With HSE06 ΔSCF on r²SCAN+rVV10 geometries, we obtain for a surface Ge atom (bonded to 3 Ge, and to C of the adsorbate; 0.6 Å below the adsorbate-free surface's top heavy atom) beside intact adsorbed CF3COOH on bare Ge(100) p(2×2) surface with tilted dimers (coverage 0.78 × 10¹⁴ cm⁻²) (remark: a 3p hole stands in for the 3d one) a binding energy Eb of the germanium 3d5/2 level with respect to the vacuum level of the surface without adsorbates (calibrated to one measured line) of 33.83 eV and a Ge 3d5/2 binding energy shift relative to the substrate peak of 0.01 eV.